DFT results

[r2SCAN with half a core hole] am-InGaZnO4, O atom (neighbours Ga at 1.85 Å (which has 4 O), Zn at 1.87 Å (3 O), In at 2.27 Å (6 O), In at 2.39 Å (6 O); 3.02 Å from the defect) at an O vacancy (charge 0; the missing O was bonded to 2 Ga and 1 Zn; nearest metals Ga at 1.6 Å, Ga at 1.6 Å, Zn at 2.0 Å, Zn at 3.8 Å and In at 3.8 Å), broadening of 1 eV, energy axis shifted so the ZnO peak matches experiment (remark: not checked against measurements; a learned potential made the glass): peak cross-section of the O K-edge absorption (1st of 4 peaks) = 1.08 Mb, peak cross-section of the O K-edge absorption (2nd of 4 peaks) = 0.98 Mb, peak cross-section of the O K-edge absorption (3rd of 4 peaks) = 0.43 Mb, peak cross-section of the O K-edge absorption (4th of 4 peaks) = 0.44 Mb